DFT results

According to r2SCAN, Ca₄HfC₉ (Im-3m, No. 229) has a net spin moment of 0.0 μ_B/atom. At the HSE06+D3 level, CdGaPS (R3m, No. 160) shows a net spin moment of 0.0 μ_B/atom. According to r2SCAN, Sc3V6C8 (P31m) has a net spin moment of 0.0 μ_B/atom. According to r2SCAN, Sr₃P₂O (P4/mbm, No. 127) has a net spin moment of 0.0 μ_B/atom.